Calculations on Pca2₁ ZrO2 with 6.25% Sc on cation sites, compensated by vacancies on 1.56% of O sites ((111)-oriented film at -3% epitaxial strain, biaxial, one Zr30Sc2O63 special quasirandom structure, uniform switching through the t-phase) with r2SCAN+rVV10 yield a volume per cation site (at the transition state) of 33.11 Å³ and a computed band gap (at the transition state) of 4.04 eV. Calculations on the chlorine-on-oxygen substitutional defect in Ga2O3 (amorphous) (site: O, original bonds: O–Ga 1.83 Å, O–Ga 1.91 Å, O–Ga 1.92 Å) with HISS (remark: a learned potential made the glass; not checked against measurements; one site in one model) yield a reaction energy of filling the O vacancy (negative if favourable) (from ½Cl2, charge 0 when empty and +1 when filled, Fermi level at the conduction band minimum) of -0.72 eV and a reaction energy of filling the O vacancy (negative if favourable) (from ½Cl2, charge +2 when empty and +1 when filled, Fermi level at the conduction band minimum) of -2.99 eV. Calculations on F migration by the interstitial mechanism in cubic Y2O3 (space group Ia-3) (path: the lowest for long-range travel, charge -1) with DFT (PBEsol) (remark: a rival form or path lies close; not checked against measurements) yield a lowest principal value of the saddle's elastic dipole less the ground state's orientation average (positive if it expands the crystal) of -2.1 eV, a middle principal value of the saddle's elastic dipole less the ground state's orientation average (positive if it expands the crystal) of 2.5 eV and a highest principal value of the saddle's elastic dipole less the ground state's orientation average (positive if it expands the crystal) of 7.4 eV. With r2SCAN ΔSCF on r2SCAN+rVV10 geometries, we obtain for an N atom (in C12H31AlN3; bonded to 2 C and Al) of reacted Al(NEt2)3 (turned into C12H31AlN3 (with H from the slab, on O)) on α-cristobalite SiO2(101) with 4.9 single silanols per nm² (coverage 0.61 per nm²) (remark: its lab check passed, but had no case like this; other products may be lower) a core-level N 1s binding energy (from the vacuum level of the adsorbate-free surface, calibrated to one measured line) of 402.84 eV. Calculations on the point defect Sn_{P} in cubic indium monophosphide (space group #216) (charge state -1, free-carrier scattering neglected, defect concentration 1 × 10²⁰ cm⁻³) with PBEsol (partly with r2SCAN force constants) + T-matrix and Boltzmann transport (remark: the same calculation in r2SCAN missed its lab check on dopants that give free carriers) yield a mean phonon-defect scattering rate from the mass change alone (0.5 THz) of 0.037 ns⁻¹, a mean phonon-defect scattering rate from the mass change alone (1 THz) of 1.1 ns⁻¹, a mean phonon-defect scattering rate from the mass change alone (1.5 THz) of 19 ns⁻¹, a mean phonon-defect scattering rate from the mass change alone (2 THz) of 11 ns⁻¹ and a mean phonon-defect scattering rate from the mass change alone (3 THz) of 1.9 ns⁻¹. Calculations on the reaction Ru(EtCp)2 → C14H17Ru* + H* (by C-H scission; Ru(EtCp)2 = bis(ethylcyclopentadienyl)ruthenium) at a full inhibitor layer of butylamine (bound by BuNH2 → C4H10N* + ½ H2; 2.5 per nm²) on clean ruthenium (0001) surface (surface cell area 1.57 nm²) with optB88-vdW//r2SCAN+rVV10 (remark: not checked against measurements; an unconfirmed saddle) yield a transition-state energy (relative to the separated reactants) of 0.31 eV, an activation barrier (from the adsorbed state) of 1.35 eV and a shift of the transition-state energy by the inhibitor (inhibited less uninhibited surface, each at its best site) of 1.99 eV. With r2SCAN meta-GGA, we obtain for an O atom (bonded to 3 Ga; to 4 Ga without the defect; 2.56 Å from the defect) at an O vacancy (charge +2; the missing O was bonded to 2 In and 1 Ga; nearest metals Ga at 2.2 Å, In at 2.5 Å, In at 2.6 Å, Ga at 3.1 Å and In at 3.4 Å) in amorphous In-Ga-Zn oxide (In:Ga:Zn = 1:4:1) (remark: not checked against measurements; a learned potential made the glass; without the cell's charged background, about 0.2 eV higher per unit of positive charge; with the core hole its sign may differ) an initial-state O 1s binding-energy shift (relative to its element's mean in the defect-free film) of 0.39 eV and an initial-state O 1s binding-energy shift (relative to the same atom without the defect) of 0.28 eV. Calculations on the gas-phase dissociative ionization e⁻ + HfCpBr2 → HfBr2⁺ + Cp + 2 e⁻ with B2GP-PLYP-D3(BJ)//ωB97X-D3(BJ) (remark: not checked against measurements) yield a thermochemical threshold energy at 0 K of 12.16 eV. With rev-vdW-DF2, we obtain for SiClN(C(CH3)(NCH(CH3)2))(CH(CH3)2) adsorbed on the Si-terminated NiSi2(111) surface (remark: this method missed its lab check) a formation energy (against CH4(g), NH3(g), SiH4(g), HCl(g) and H2(g)) of 4.45 eV. Calculations on a Ga atom (bonded to 4 O; 3.91 Å from the defect) at an O vacancy holding two H (charge +2; as one H on metal and a hydroxyl; the missing O was bonded to 2 In and 1 Ga; nearest metals Ga at 1.9 Å, In at 2.0 Å, In at 2.3 Å, Ga at 3.3 Å and Zn at 3.6 Å) in amorphous InGaZnO4 cooled from the melt at 3 K/ps with r2SCAN meta-GGA (remark: such values missed their lab check; a learned potential made the glass) yield a quadrupole coupling C_Q of ⁷¹Ga of -17.7 MHz and a field-gradient asymmetry η of 0.75. With optB88-vdW//rev-vdW-DF2, we obtain for Ni(PF3)3 adsorbed on the Ni/Si-terminated NiSi(111) surface (remark: the same calculation in rev-vdW-DF2 missed its lab check) a formation energy (against Ni(s), HF(g), PH3(g) and H2(g)) of -7.49 eV. With r2SCAN-D4//ωB97X-D3(BJ), we obtain for the gas-phase ion-pair formation e⁻ + SiF3(NHMe) → SiF2(NHMe)⁺ + F⁻ + e⁻ (remark: not checked against measurements) a thermochemical threshold energy at 0 K of 10.94 eV. With B2GP-PLYP-D3(BJ)//ωB97X-D3(BJ), we obtain for the gas-phase dissociative ionization e⁻ + PCl2(OtBu) → PCl(OtBu) + Cl⁺ + 2 e⁻ (remark: not checked against measurements) a thermochemical threshold energy at 0 K of 16.28 eV. Calculations on the reaction O(surface) + H2S(g) → S(surface) + H2O(g) on initially bare monoclinic HfO2(-111), after replacing 3.1 O per nm² by S (1.31 nm² cell) with RPA@PBEsol//r2SCAN+rVV10 (remark: not checked against measurements) yield a mean reaction energy (from zero up to this coverage) of -0.12 eV. With LC-ωPBE-D3(BJ)/SMD//B3LYP-D4, we obtain for Ge–Si bond oxidation in GeH2(SiH3)-SiH3 (SiGe model cluster) by aqueous HO2⁻ (1 further explicit water, etchant at 1 mol/L, multistep oxidation) (remark: this method missed its lab check; with so few waters the separated reactants lie too high, so the etchant seems too reactive) a Gibbs energy of the reactant complex relative to the separated reactants (25 °C) of 27.8 kJ/mol, a Gibbs energy of the first transition state relative to the separated reactants (Si-O forms, 25 °C) of 32.8 kJ/mol, a Gibbs energy of the intermediate relative to the separated reactants (with the bond whole, 25 °C) of 12.3 kJ/mol, a Gibbs energy of the second transition state relative to the separated reactants (Ge-O forms, Ge-Si breaks and O-O breaks, 25 °C) of 59.1 kJ/mol and a Gibbs energy of the product complex relative to the separated reactants (25 °C) of -410.2 kJ/mol. With RPBE on r2SCAN+rVV10 geometries, we obtain for one Al atom on free-standing monolayer 1H-MoS2 with one S vacancy in the top face, under 4% biaxial tensile strain (remark: the same calculation in r2SCAN+rVV10 missed its lab check) a binding energy (at its deepest site, against the free atom, positive if bound) of 2.70 eV, an energy relative to the free atom (at the transition state for passing through) of -0.11 eV, an energy relative to an adatom on the pristine sheet (at its deepest site) of -1.12 eV and an energy relative to an adatom on the pristine sheet (at the transition state for passing through) of 1.48 eV.